Simulation summary

A Ga atom (neighbours O at 1.82, 1.84, 1.84 and 1.87 Å; nearest metal Ga at 3.08 Å; 4.58 Å from the defect) at an O vacancy holding one H (charge 0; as H on metal; the missing O was bonded to 1 In, 1 Ga and 1 Zn; nearest metals In at 1.5 Å, Ga at 1.8 Å, Zn at 2.2 Å, Zn at 3.4 Å and Zn at 3.5 Å) in low-density amorphous structure of InGaZnO4 at 5.24 grams per cubic centimetre was studied in LAK on r2SCAN geometries (remark: a learned potential made the glass; this form is never the stable one in HSE06), where its site-projected s spin magnetisation (PAW sphere) equals 0.004 electrons, its on-site p spin magnetisation within the PAW radius equals 0.005 electrons and its d contribution to the atomic spin moment inside the PAW sphere equals 0.001 electrons.